At the PBEsol+SOC level, Fe5Co2 (space group C2/m) shows a magnetic moment of 2.27 μB per atom.